compound; symmetry; functional; result
Ba4ScWReO12; R3m; r2SCAN; "average Ba Bader charge 1.62 e; average Sc Bader charge 2.09 e; average W Bader charge 3.09 e; average Re Bader charge 3.08 e; average O Bader charge -1.23 e"
C8H13Br2NO4; P21; r2SCAN+rVV10; "average C Bader charge 0.28 e; average H Bader charge 0.07 e; average O Bader charge -0.81 e; average N Bader charge 0.47 e; average Br Bader charge -0.16 e"
C12H10Dy2O16; P-1; r2SCAN+rVV10; "average Dy Bader charge 2.35 e; average H Bader charge 0.53 e; average C Bader charge 0.87 e; average O Bader charge -1.28 e"
La3Y13; Amm2; r2SCAN; average La Bader charge -0.20 e
TmOI (thulium oxide iodide); P4/nmm; r2SCAN+rVV10; "average Tm Bader charge 2.12 e; average O Bader charge -1.41 e; average I Bader charge -0.71 e"
CoP2O7; P-1; r2SCAN+U; "average Co Bader charge 1.83 e; average P Bader charge 3.88 e; average O Bader charge -1.37 e"
Nb3RhN; Cmcm; r2SCAN; "average Nb Bader charge 1.14 e; average Rh Bader charge -1.61 e; average N Bader charge -1.80 e"
V12MoGe3; Pmmm; r2SCAN; "average V Bader charge 0.46 e; average Mo Bader charge -1.35 e; average Ge Bader charge -1.39 e"
C9H24CoNP2S; P-1; r2SCAN+rVV10; "average N Bader charge -1.38 e; average H Bader charge 0.02 e; average Co Bader charge 0.75 e; average C Bader charge -0.43 e; average P Bader charge 1.88 e; average S Bader charge 0.16 e"
Nb2RuAl3; P63/mmc; r2SCAN; "average Nb Bader charge 0.60 e; average Ru Bader charge -3.81 e; average Al Bader charge 0.87 e"
Ba2Ni2Rh; R-3m; r2SCAN+rVV10; "average Ba Bader charge 0.82 e; average Ni Bader charge -0.36 e; average Rh Bader charge -0.80 e"
Ti3VSe6; R-3; r2SCAN; "average Ti Bader charge 1.63 e; average V Bader charge 1.25 e; average Se Bader charge -1.03 e"
MoCr3Rh4; I4/mmm; r2SCAN; "average Mo Bader charge 0.70 e; average Cr Bader charge 0.80 e; average Rh Bader charge -0.77 e"
W3IrB3; Cmcm; r2SCAN; "average W Bader charge 0.94 e; average Ir Bader charge -1.00 e; average B Bader charge -0.61 e"
GaPuO3; Pnma; r2SCAN+U; "average Ga Bader charge 2.00 e; average Pu Bader charge 2.13 e; average O Bader charge -1.38 e"
RbAuThTe3; Cmcm; r2SCAN+rVV10; "average Rb Bader charge 0.80 e; average Au Bader charge -0.42 e; average Th Bader charge 2.05 e; average Te Bader charge -0.81 e"